Simulation summary

DFT (r2SCAN) predicts that Al4NP2Sb (P-4m2) has a lattice constant a of 3.823 Å, a lattice constant c of 10.46 Å, a density of 3.321 g/cm³ and a mean distance to the nearest neighbour of 2.269 Å.